LAK on r²SCAN geometries gives a Ga atom (bonded to 4 O; 3.94 Å from the defect) at an O vacancy holding two H (charge 0; as two H on metals; the missing O was bonded to 2 Ga and 1 Zn; nearest metals Ga at 1.7 Å, Ga at 1.9 Å, Zn at 3.4 Å, In at 3.9 Å and Ga at 4.1 Å) in amorphous InGaZnO4 of low density (5.24 g/cm³) (remark: such values missed their lab check; a learned potential made the glass) a ⁷¹Ga quadrupole coupling constant (C_Q) of -13.6 MHz. DFT-HSE06 gives oxygen vacancy near the a-Al2O3/a-In3GaZn2O8 interface (4.2 Å into the amorphous Al2O3 from interface 1, at a site bonded to 3 Al) (remark: one site in one model; one charge is only metastable; this method missed its lab check) a (+1/0) charge transition level above the VBM of amorphous In3GaZn2O8 of 3.67 eV, an Ec − E(+1/0), amorphous In3GaZn2O8 of -1.41 eV, a (+1/0) charge transition level above the VBM of amorphous Al2O3 of 3.71 eV and an Ec − E(+1/0), amorphous Al2O3 of 1.73 eV. ωB97M-V//ωB97X-D3(BJ) gives the gas-phase dissociation Ta(OEt)2 → Ta(OEt) + OEt (remark: not checked against measurements; a ground state's spin is unsure; a structure keeps a stray imaginary mode) a bond cleavage energy at 0 K of 5.39 eV. DFT-PBEsol predicts that lattice diffusion of Ir in Ir (remark: the same calculation in r2SCAN missed its lab check) has a Q = E_f + Em (E_f = 0 if no defect must form) of 4.71 eV. rev-vdW-DF2 gives BC adsorbed on Si-terminated Mo3Si(110) (remark: this method missed its lab check) an E_form (ref. BH3(g), CH4(g), H2(g)) of 0.70 eV. DFT-HSE06 predicts that interstitial carbon paired with substitutional germanium in c-silicon (charge -1, spin 1/2, about Cs symmetry, nucleus: C with 3 Si at 1.76 to 1.80 Å, part of the defect, 1.76 Å from the atom with the most spin) (remark: rough, as it's sensitive to the k-mesh) has an isotropic ¹³C hyperfine coupling constant of 5.09 MHz and a ¹³C anisotropic hyperfine parameter b (A∥ = a + 2b) of 1.96 MHz. PBE0-D3(BJ)//ωB97X-D3(BJ) predicts that the gas-phase ion-pair formation e⁻ + Sn(acac)2 → Sn(acac)⁺ + acac⁻ + e⁻ (acac: acetylacetonato) (remark: not checked against measurements) has a thermochemical reaction threshold ΔE(0 K) of 6.40 eV. transition-state theory with Eckart tunneling on PBE0-D3(BJ)//ωB97X-D3(BJ) gives the gas-phase abstraction MoH2Cp2 + NH2 → MoHCp2 + NH3 (remark: not checked against measurements; overstated, as the saddle lies below the reactants) a log10(k∞/cm³ molecule⁻¹ s⁻¹) at 100 °C of -10.9, a log10(k∞/cm³ molecule⁻¹ s⁻¹) at 200 °C of -11.2, a log10(k∞/cm³ molecule⁻¹ s⁻¹) at 300 °C of -11.4 and a log10(k∞/cm³ molecule⁻¹ s⁻¹) at 400 °C of -11.5. DFT-r2SCAN predicts that an O atom (bonded to 3 Ga; 2.92 Å from the defect) (the higher in coupling of 2 such) at an O vacancy holding two H (charge +2; as one H on metal and a hydroxyl; the missing O was bonded to 1 In and 2 Ga; nearest metals Ga at 1.8 Å, In at 2.1 Å, Ga at 2.2 Å, In at 3.3 Å and Ga at 3.6 Å) in indium gallium oxide (amorphous, 1 In per 2 Ga) (remark: such values missed their lab check; a learned potential made the glass; the structure isn't a minimum in HSE06) has a ¹⁷O NMR quadrupolar coupling parameter C_Q of 6.48 MHz and an EFG asymmetry parameter η of 0.17. rev-vdW-DF2 predicts that the band of the antisymmetric N-H stretch of weakly hydrogen-bonded NH2 bonded to Al (6 modes per cell) on AlN(0001) with NH3 on one quarter of the topmost Al atoms and NH2 on all the others (1.0 nm² cell) (remark: not checked against measurements; the slab has an unscreened polarization field) has an infrared intensity per cell for polarization perpendicular to the surface of 0.9 km/mol. transition-state theory on optB88-vdW//r²SCAN+rVV10 predicts that the reaction H2 → H* + H* on clean Rh(111) (0.99 nm² cell, gas at 10 Pa) (remark: r2SCAN+rVV10 missed its lab check on barriers; its electronic state is in doubt; no saddle was found; r2SCAN+rVV10's magnetism here may be an artefact) has a log10 of the fraction of impinging molecules that react at 250 °C of 0.0. RPBE on rescaled r²SCAN geometries predicts that a free-standing [110] nanowire (d = 0.6 nm) of molybdenum [#229] (8 atoms per repeat) (remark: functionals differ widely on its moments) has a DOS at EF of 2.23 states/(eV atom).